Calculations on an O atom (neighbours Ga at 1.84 Å (which has 4 O), In at 2.11 Å (6 O), In at 2.20 Å (5 O)) in a-InGaZnO4 at a low density of 4.75 g/cm³ (defect-free, melt-quenched sample 7, broadened by 1 eV, energy scale aligned to the experimental peak of ZnO) with r2SCAN with a full core hole (remark: such values missed their lab check; a learned potential made the glass) yield an onset of the O K-edge absorption (where the cross-section reaches 0.25 Mb) of 531.87 eV, a centroid of the O K-edge absorption (over 528 to 548 eV) of 538.37 eV, a peak energy of the O K-edge absorption (1st of 3 peaks) of 533.4 eV, a peak energy of the O K-edge absorption (2nd of 3 peaks) of 537.7 eV and a peak energy of the O K-edge absorption (3rd of 3 peaks) of 543.9 eV.